[AM05+U] hexagonal β-CuCNS, Ta substituting for Cu, 1 of 8 replaced: net spin moment of the cell = 1.997 μB
[r²SCAN] CeCo₃B₂ (P6/mmm): density of states within about 0.4 eV of the Fermi level = 0.672 states/eV per atom
[PBEsol] MgSn₄Te₅ (C2/m): lattice constant a = 7.615 Å, lattice constant b = 4.415 Å, lattice constant c = 18.11 Å
[optB88-vdW] Hf₃Se₄Te₂ (C2/m), nanosheet, 1-layer slab: calculated band gap = 0.21 eV
[r²SCAN] Ta₂PtAl₃ (P6₃/mmc), (101̄0) facet, slab thickness = 4.5 Å: mean distance to the nearest neighbour = 2.565 Å, distance between the film's outermost nuclei = 3.216 Å, shortest distance between two atoms = 2.474 Å
[HSE06] IrAl3 (P63/mmc), Co substituting for Al (11-fold site), 1.85% Co: density of states within about 0.4 eV of the Fermi level = 0.105 states/eV per atom
[PBEsol+DMFT] CaPd₂Au₄ (I4/mmm), (101) facet, slab thickness = 4.2 Å: largest lasting moment of a d shell in the paramagnet = 0.020 μB, largest instantaneous moment of a d shell = 0.592 μB, mass enhancement of the quasiparticles = 1.019
[r2SCAN+D3(BJ)-ATM] La₄Sn₂O (I4/mmm), (100) facet, slab thickness = 4.8 Å: work function = 2.84 eV
[r2SCAN+rVV10] Ba₂SrReO₆ (R3̄), neutral Sr on the Ba site, 30-atom simulation cell: net spin moment of the cell = 3 μB, largest spin moment on one atom = 0.538 μB
[r²SCAN] CuMoO4-III (P-1), (100) surface, 4.6 Å film (remark: not the ground state): surface energy = 2.31 J/m²
[HISS] Zn₃Ga₅ (R3̄m): bulk modulus = 65 GPa
[PBEsol] La₃Rh₂In₃ (P6̄2m): volume = 24.7 Å³ per atom
[PBEsol] MgCd₂O₃ (Cc), (010) facet, slab thickness = 5.2 Å: electron affinity = 4.23 eV
[r²SCAN] SrCd₆Zn₄ (P6̄m2): density of states within about 0.4 eV of the Fermi level = 0.278 states/eV per atom
[r2SCAN+rVV10] silicon (C2/m), (001) facet, d_slab = 12.5 Å, hydrogen termination: surface energy relative to the bulk and H2 molecules = 0.212 J/m²
[PBEsol] RuZn₃ (I4/mmm), (100) facet, slab thickness = 5.6 Å: surface energy = 1.94 J/m²
[PBEsol] PdCu₃ (P6₃/mmc), neutral N interstitial, Pd-rich environment, 24 atoms per supercell (remark: doubtful): defect formation energy = 1.37 eV
[OFR2] Sc6Sn2O (P-3m1), (0001) surface, 20.4 Å film (remark: doubtful: it includes the strain energy of another functional's geometry): surface energy = 1.29 J/m²
[BEEF-vdW] RaCdSbF (P4/nmm), neutral Cd on the Sb site, 32-atom simulation cell (remark: doubtful: the moment doesn't fit the electron count, so bands are partly filled on this k-mesh): net spin moment of the cell = 0.788 μB, largest spin moment on one atom = 0.081 μB
[PBEsol] Ba₂AuZn₃ (Fmmm), Ga substituting for Au, 1 of 4 replaced: density of states within about 0.4 eV of the Fermi level = 0.681 states/eV per atom
[PET-OMat-S (machine-learned potential)] CoAgSb₂ (P3̄m1): volume = 20.5 Å³ per atom
[HSE06] BaPdSn (P2₁3), (001) facet, slab thickness = 7.1 Å: density of states within about 0.2 eV of the Fermi level = 0.553 states/eV per atom
[PBEsol] Au₈Ga₂Sb (C2/m), (110) facet, slab thickness = 11.2 Å: mean distance to the nearest neighbour = 2.622 Å, distance between the film's outermost nuclei = 10.73 Å, shortest distance between two atoms = 2.477 Å
[HSE06] YZnGe (P6₃/mmc): density of states within about 0.4 eV of the Fermi level = 0.167 states/eV per atom